With HSE06, we obtain for C2LiNSr [P1] a calculated minimum vertical gap between the valence and conduction bands of 3.67 eV. With HSEsol, we obtain for CsAu3Se2 [P-3m1] a calculated minimum vertical gap between the valence and conduction bands of 2.78 eV, a crystal density of 7.95 g/cm3 and an energy above the convex hull of competing phases of -38 meV per atom. Calculations on Ba2BiH [P4/nmm] with r²SCAN yield a calculated minimum vertical gap between the valence and conduction bands of 0.93 eV. With rev-vdW-DF2, we obtain for AuLuPbSe3 [P-1] a calculated minimum vertical gap between the valence and conduction bands of 1.43 eV.